We ran r2SCAN+rVV10, for the best-conducting or the mean polarisation on Tl₂Te₂Br (Immm) and found that its energy ħω_pl of the lowest plasma resonance (highest-conductivity or mean polarisation) is 2.63 eV. When ordered ScHf₁.₅Ti₃.₅N₆ (P-3m1) is calculated with r2SCAN, for the best-conducting or the mean polarisation, the energy ħω_pl of the lowest plasma resonance (highest-conductivity or mean polarisation) is 2.69 eV. We ran r2SCAN, for the best-conducting or the mean polarisation on CaMgPb₂ (P4/mmm) and found that its energy ħω_pl of the lowest plasma resonance (highest-conductivity or mean polarisation) is 12.06 eV. When Pt4Al5Si3 (I-42m) is calculated with r2SCAN, for the best-conducting or the mean polarisation, the energy ħω_pl of the lowest plasma resonance (highest-conductivity or mean polarisation) is 2.53 eV. When Pb₃Zn₁₇S₁₇ (P3m1) (wavelength: 555, thickness: 200) is calculated with r2SCAN, for the best-conducting or the mean polarisation (remark: above a zero of ε1 at 0.92 eV that is too damped to count), the energy ħω_pl of the lowest plasma resonance (highest-conductivity or mean polarisation) is 16.71 eV. We ran r2SCAN, for the best-conducting or the mean polarisation on Heusler ScNi₂Sn (Fm-3m) and found that its energy ħω_pl of the lowest plasma resonance (highest-conductivity or mean polarisation) is 14.53 eV. We ran r2SCAN+rVV10, for the best-conducting or the mean polarisation on PbThTe (I4/mmm) (wavelength: 1550, thickness: 10) (remark: above a zero of ε1 at 1.44 eV that is too damped to count) and found that its energy ħω_pl of the lowest plasma resonance (highest-conductivity or mean polarisation) is 15.47 eV. We ran r2SCAN, for the best-conducting or the mean polarisation on Nb2In7C (R3m) and found that its energy ħω_pl of the lowest plasma resonance (highest-conductivity or mean polarisation) is 13.02 eV. When PtInGa (F-43m) is calculated with r2SCAN+rVV10, for the best-conducting or the mean polarisation (remark: above a zero of ε1 at 2.71 eV that is too damped to count), the energy ħω_pl of the lowest plasma resonance (highest-conductivity or mean polarisation) is 13.88 eV. We ran r2SCAN, for the best-conducting or the mean polarisation on YPb₃ (Pm-3m) and found that its energy ħω_pl of the lowest plasma resonance (highest-conductivity or mean polarisation) is 13.05 eV. When MgPd2In (Fm-3m) is calculated with r2SCAN, for the best-conducting or the mean polarisation (remark: above a zero of ε1 at 2.78 eV that is too damped to count), the energy ħω_pl of the lowest plasma resonance (highest-conductivity or mean polarisation) is 11.99 eV. We ran r2SCAN, for the best-conducting or the mean polarisation on RaBaPt (R3m) (wavelength: 633, thickness: 10) (remark: above a zero of ε1 at 2.13 eV that is too damped to count) and found that its energy ħω_pl of the lowest plasma resonance (highest-conductivity or mean polarisation) is 6.36 eV.